amorphous InGaZnO$_4$, O vacancy (charge +1; the missing O was bonded to 3 In and 1 Zn; nearest metals In at 1.8 Å, Zn at 1.9 Å, In at 2.5 Å, In at 2.6 Å and Ga at 3.5 Å) by DFT (r2SCAN) (remark: not checked against measurements; a learned potential made the glass; this form is never the stable one in HSE06) => rms width of the whole ESR spectrum from In, Ga and H hyperfine coupling 304.3 mT, rms width of the whole ESR spectrum from In, Ga and H hyperfine coupling with the dominant nucleus omitted 5.6 mT, participation ratio P of the spin distribution (~170-atom cell, whole cell = 1) 0.044